As substituting for Si at the Σ3 (112)[1-10] symmetric tilt grain boundary in diamond-cubic Si, replacing Si 0.5 Å from the boundary plane, charge state of +1, 1.45 nm² of boundary per solute / DFT-r2SCAN (remark: not checked against measurements; no finite-size charge correction) / energy of the segregated solute minus that of the solute on a substitutional site in bulk Si -0.09 eV